- a-In–Ga–Zn–O with cation ratio In:Ga:Zn = 5:1:6, In atom (bonded to 6 O; 2.50 Å from the defect) at interstitial H (charge +1; as a hydroxyl; nearest metals Zn at 2.3 Å, Zn at 2.5 Å, In at 2.5 Å, In at 2.7 Å and In at 2.9 Å): DFT (r2SCAN) (remark: such values missed their lab check, which had only other elements; a learned potential made the glass) ¹¹⁵In nuclear quadrupole coupling constant (C_Q) -110 MHz, quadrupole asymmetry parameter η 0.71
- gaseous SnOCl, name: chlorooxotin: binary-encounter-Bethe (BEB) theory on Hartree-Fock orbitals with an ωB97M-V threshold (remark: not checked against measurements) Maxwellian electron-impact ionization rate coefficient at T<sub>e</sub> = 2 eV 1.8e-16 m³/s, Maxwellian electron-impact ionization rate coefficient at T<sub>e</sub> = 3 eV 1.6e-15 m³/s, Maxwellian electron-impact ionization rate coefficient at T<sub>e</sub> = 5 eV 1.1e-14 m³/s, Maxwellian electron-impact ionization rate coefficient at T<sub>e</sub> = 10 eV 5.8e-14 m³/s